{"formula": "gas-phase dissociative electron attachment e⁻ + Cu(vtms) → Cu⁻ + SiMe3(vinyl)", "case": "vtms: vinyltrimethylsilane", "xc": "r²SCAN-D4//ωB97X-D3(BJ)", "remark": "not checked against measurements", "thermochemical reaction threshold ΔE(0 K) [eV]": -0.54}
{"formula": "the gas-phase dissociative ionization e⁻ + Sn(SiMe3)Cl3 → SnCl3 + SiMe3⁺ + 2 e⁻", "xc": "PBE0-D3(BJ)//ωB97X-D3(BJ)", "remark": "not checked against measurements", "thermochemical reaction threshold ΔE(0 K) [eV]": 9.29}
{"formula": "the gas-phase dissociative electron attachment e⁻ + SnH(NMe2) → SnH⁻ + NMe2", "xc": "B2GP-PLYP-D3(BJ)//ωB97X-D3(BJ)", "remark": "not checked against measurements", "thermochemical reaction threshold ΔE(0 K) [eV]": 1.70}
{"formula": "gas-phase dissociative electron attachment e⁻ + Ir(allyl)(CO)2 → Ir(allyl)(CO)⁻ + CO", "xc": "ωB97M-V//ωB97X-D3(BJ)", "remark": "not checked against measurements", "thermochemical reaction threshold ΔE(0 K) [eV]": 1.29}